Computed values

trigonal PtTiSe2Te2 in No. 164 / vdW-DF-cx (remark: doubtful: it includes the strain energy of another functional's geometry) / heat of formation: -0.52 eV/atom
orthorhombic IrSrBaO4 in No. 65 / r2SCAN meta-GGA / heat of formation: -2.16 eV/atom